{"formula": "InSe(0001) (P6_3/mmc)/tetragonal GdVO4(100) junction", "xc": "r2SCAN+rVV10 with HSE06 band edges", "remark": "4f levels left out", "valence offset (film less substrate) [eV]": 2.74, "conduction offset (film less substrate) [eV]": -0.594}